formula & space group & functional & average volume per atom [Å^3/atom] \\
\hline
Li3Ni2Sc & Pm & r²SCAN & 16 \\
MgSc3Si & I4/mmm & r²SCAN & 22 \\